Simulation summary

formula	space group	system	functional	distance from the Re atom to its nearest neighbour, As (charge +1) [Å]	displacement of the Re atom from the lattice site (charge +1) [Å]	distance from the Re atom to its nearest neighbour, As (charge 0) [Å]	displacement of the Re atom from the lattice site (charge 0) [Å]
Al<sub>2</sub>SbAs	P-4m2	Re substitutional on Al, ordered alloy	HSE06	2.42	0.13	2.42	0.08